[r²SCAN] HfZr3N (Pmn21), interstitial N: single-atom nitrogen binding energy in the host = 4.01 eV, effective volume of one added nitrogen atom = 0.4 Å^3, change in total magnetization of the cell upon insertion of one N atom = 0.00 μB
[r²SCAN] rhombohedral Ti₂In₂N (R3̄m), nitrogen interstitial (Nᵢ): single-atom nitrogen binding energy in the host = 0.02 eV, effective volume of one added nitrogen atom = 6.4 Å^3, change in total magnetization of the cell upon insertion of one N atom = 0.00 μB
[r²SCAN] CrB-type YSi, nitrogen interstitial (Nᵢ) (remark: in a cell of 12 atoms): single-atom nitrogen binding energy in the host = 1.02 eV, effective volume of one added nitrogen atom = 4.3 Å^3
[r²SCAN] hexagonal SrAl₃ (P6₃/mmc), nitrogen interstitial (Nᵢ) (remark: in a cell of 24 atoms): single-atom nitrogen binding energy in the host = 1.63 eV, effective volume of one added nitrogen atom = 1.1 Å^3
[r²SCAN] tetragonal NbGeSb (P4/nmm), nitrogen interstitial (Nᵢ): single-atom nitrogen binding energy in the host = -2.02 eV, effective volume of one added nitrogen atom = 14.3 Å^3, change in total magnetization of the cell upon insertion of one N atom = 0.00 μB
[r²SCAN] antifluorite Mg₂Ge (Fm3̄m), nitrogen interstitial (Nᵢ) (remark: may include the filling of a band): single-atom nitrogen binding energy in the host = -0.45 eV
[r²SCAN] α-Ta₅Si₃, nitrogen interstitial (Nᵢ): single-atom nitrogen binding energy in the host = 0.41 eV, effective volume of one added nitrogen atom = 7.7 Å^3, change in total magnetization of the cell upon insertion of one N atom = 0.00 μB
[r²SCAN] Mo₂GaC MAX phase, nitrogen interstitial (Nᵢ): single-atom nitrogen binding energy in the host = 0.10 eV, effective volume of one added nitrogen atom = 4.1 Å^3, change in total magnetization of the cell upon insertion of one N atom = 0.00 μB
[r²SCAN] Zr2V2C3 (C2/m), interstitial N: single-atom nitrogen binding energy in the host = 1.65 eV, effective volume of one added nitrogen atom = -0.5 Å^3, change in total magnetization of the cell upon insertion of one N atom = 0.00 μB
[DFT-LDA] monoclinic Nb₁₀C₇ (C2/m), nitrogen interstitial (Nᵢ): single-atom nitrogen binding energy in the host = 3.07 eV, effective volume of one added nitrogen atom = 0.4 Å^3, change in total magnetization of the cell upon insertion of one N atom = 0.00 μB
[r²SCAN] cubic ordered Ge₀.₁₂₅Si₀.₈₇₅ (P4̄3m), nitrogen interstitial (Nᵢ): single-atom nitrogen binding energy in the host = -1.05 eV, effective volume of one added nitrogen atom = 6.3 Å^3, change in total magnetization of the cell upon insertion of one N atom = 1 μB
[r²SCAN] tetragonal Hf₄TaN₄ (I4/m), nitrogen interstitial (Nᵢ): single-atom nitrogen binding energy in the host = 2.59 eV, effective volume of one added nitrogen atom = 1.2 Å^3, change in total magnetization of the cell upon insertion of one N atom = 0.00 μB
[r2SCAN+rVV10] Zn2Sn2Sb3P (C2), interstitial N: single-atom nitrogen binding energy in the host = -1.74 eV, effective volume of one added nitrogen atom = 12.3 Å^3, change in total magnetization of the cell upon insertion of one N atom = 1 μB
[r²SCAN] HfTi3N4 (Pm-3m), interstitial N: single-atom nitrogen binding energy in the host = -2.98 eV, effective volume of one added nitrogen atom = 10.8 Å^3, change in total magnetization of the cell upon insertion of one N atom = 0.00 μB
[r²SCAN] orthorhombic NiIr₂ (Immm), nitrogen interstitial (Nᵢ): single-atom nitrogen binding energy in the host = -2.18 eV, effective volume of one added nitrogen atom = 9.8 Å^3, change in total magnetization of the cell upon insertion of one N atom = 0.12 μB
[r2SCAN+U] BaNiO2 (Cmcm), interstitial N: single-atom nitrogen binding energy in the host = -2.42 eV, effective volume of one added nitrogen atom = 15.0 Å^3, change in total magnetization of the cell upon insertion of one N atom = 1 μB
[r²SCAN] MnP-type PdGe (Pnma), interstitial N: single-atom nitrogen binding energy in the host = -2.33 eV, effective volume of one added nitrogen atom = 11.0 Å^3, change in total magnetization of the cell upon insertion of one N atom = 0.00 μB